DFT results

Crystal & Case & Functional & Remark & Longitudinal surface stress along the 5.06 Å edge of the surface cell (negative if compressive) [N/m] & Surface stress component perpendicular to the 5.06 Å axis (positive in tension) [N/m] & Absolute off-diagonal component of the surface stress tensor, with one axis along the 5.06 Å cell edge [N/m] \\
\hline
T-phase (P42/nmc) Hf0.5Zr0.5O2 (110) film with 8 layers of metal ions and vacuum on both sides & indexed using lattice parameters 3.6, 3.6 and 5.2 Å, alternating planes of hafnium and zirconium, uptake of 2 H2O per 26 Å² cell on each face & r2SCAN+rVV10 & not checked against measurements; it may have no barrier to the lower form; only metastable & -0.83 & 0.27 & 0.01 \\
free-standing ZrO2 slab (parent phase: polar orthorhombic Pca21, orientation: (101), cation layers: 8) & polar c axis, NH2⁻ groups added to the positive face and H⁺ ions to the negative face, 1 of each per 37 Å² surface cell & r2SCAN+rVV10 & not checked against measurements & 0.28 & 4.72 & 1.07 \\